According to r²SCAN+rVV10, MoCl5 adsorbed on a full inhibitor layer of hexanethiol (bound by HexSH → C6H13* + S* + ½ H2; 2.6 per nm²), less one molecule per cell, on clean (110) surface of molybdenum (1.54 nm² periodic slab model) has a shortest distance from the molecule's Cl to the surface's Mo of 2.47 angstrom, a closest-contact distance r_min from adsorbate Mo to surface Mo of 2.53 angstrom, a height of the precursor Mo atom above the topmost heavy atom of the undisturbed layer of -4.1 angstrom and a net Bader charge on the adsorbed molecule of -1.95 e.